Simulation summary

Task: estimate the r²SCAN on r²SCAN+rVV10 geometries result for the adsorbed product of the step O-H* + InMe3 → O-InMe2* + CH4 on OH-terminated α-cristobalite SiO$_2$(101) bearing 4.9 single Si–OH groups per square nanometer (coverage 0.61 × 10¹⁴ cm⁻²) (remark: the product may have lower forms).
Answer: shift of the vacuum level by the adsorbate (relative to the adsorbate-free surface) -0.27 eV

Q: What does r²SCAN on r²SCAN+rVV10 geometries give for reacted AlMe3 (split into C2H6Al (on O) and CH3 (on Al)) on a-Al$_2$O$_3$ (7.2 OH/nm²) (coverage 0.90 × 10¹⁴ cm⁻²) (remark: one small patch, and a learned potential made the glass; the surface is metastable, as it has a lower form; other products may be lower)?
A: The shift of the vacuum level by the adsorbate (relative to the adsorbate-free surface) is 0.25 eV.

Q: What does r²SCAN on r²SCAN+rVV10 geometries give for reacted CO2 (inserted into a surface Si-Si bond) on Si(100)-(2×1), with one OH and one H on each dimer, and every OH on the same side of the row (coverage 0.85 per nm²) (remark: other products may be lower)?
A: The shift of the vacuum level by the adsorbate (relative to the adsorbate-free surface) is 0.27 eV.

Q: What does r²SCAN on r²SCAN+rVV10 geometries give for intact adsorbed pyrrole on HfO$_2$($\bar{1}$11) (monoclinic, hydroxylated, 2.3 terminal OH nm⁻² + 2.3 bridging OH nm⁻²) (coverage 0.76 × 10¹⁴ cm⁻²)?
A: The shift of the vacuum level by the adsorbate (relative to the adsorbate-free surface) is -0.18 eV.